First-principles data

compound	symmetry	theory	remark	formation energy [eV/atom]
Ge9Sn	Imm2	PBE+rVV10L	doubtful: it includes the strain energy of another functional's geometry	0.02
Pb3HgSe4	R-3m	DFT-LDA	doubtful: it includes the strain energy of another functional's geometry	-0.41
Pb2Hg2SeTe3	Pm	DFT-LDA	-	-0.22
ZrTi2N3	No. 71	GGA-PBEsol	-	-1.91